{"compound": "β-Si3N4", "system": "interstitial B atom, +1 charge state, 1 × 10²⁰ defects per cm³, excluding scattering by free carriers, isotropic average", "method": "HSE06 (partly with r2SCAN force constants) + T-matrix and Boltzmann transport", "remark": "the same calculation in r2SCAN missed its lab check on dopants that give free carriers; the defect's scattering is probably a little low; this method makes the pure crystal's conductivity far too high", "defect-induced thermal resistivity at 300 K [m K/kW]": 4.3}